Calculated properties

According to DFT-HSE06, C-site Hf ($\mathrm{Hf_{C}}$) in beta-SiC (relaxed off-site Hf, interstitial–vacancy-like configuration, defect charge +2) (remark: from a small supercell, whose images affect the defect strongly) has a distance from Hf to C (the 3 nearest C among the neighbors of Hf and of its starting site) of 2.15 Å, a stretching force constant between Hf and C (the 3 nearest C among the neighbors of Hf and of its starting site) of 11.3 eV/Å², a distance from Hf to Si (the 3 nearest Si among the neighbors of Hf and of its starting site) of 2.34 Å, a stretching force constant between Hf and Si (the 3 nearest Si among the neighbors of Hf and of its starting site) of 19.0 eV/Å², a distance from Hf to Si (the 4th nearest Si among the neighbors of Hf and of its starting site) of 3.00 Å and a stretching force constant between Hf and Si (the 4th nearest Si among the neighbors of Hf and of its starting site) of 1.7 eV/Å².